First-principles data

compound  case  functional  remark  result
Al(CH2CHCH2)(C2H5)2 adsorbed on Al-terminated Ni2Al3(10-11)  -  rev-vdW-DF2  this method missed its lab check  adsorption energy (negative if bound) -2.33 eV; formation energy (against Al(s), CH4(g) and H2(g)) 3.83 eV
Mo(N(CH3)2)4 adsorbed on Si-terminated tetragonal MoSi2(112) precovered with 19.4 Mo per nm²  periodic surface cell of 1.65 square nanometres  RPBE//rev-vdW-DF2  the same calculation in rev-vdW-DF2 missed its lab check on clean surfaces  adsorption energy (negative if bound) -2.03 eV